DFT results

Formula  Space group  System  Functional  Minimum optical phonon frequency ω_min at the Γ point (imaginary modes negative) [cm^-1]
CaSc2Cu3  P4/mmm  -  PET-OMat-S (machine-learned potential)  77.08
Fe2AlSi  P4/mmm  -3.6% biaxial strain parallel to (100)  HSE06  222.1
VFeCoGa  F-43m  -0.8% biaxial strain parallel to (001)  SevenNet-0 (machine-learned potential)  54.56
HfIr2B2  I4/mmm  in the HfCo2B2 lattice  MACE-MPA-0 (machine-learned potential)  132.6
KCaBN2  I-4m2  -  PET-MAD-S 1.6 (machine-learned potential)  99.94
ZrSn2CuN  P4/mmm  -  PBEsol  -215.0
Sc6Bi2SbS3  C2/m  -  r2SCAN  75.19
CaO2 (calcium peroxide)  Cmcm  +1.5% biaxial strain parallel to (001)  r2SCAN  29.72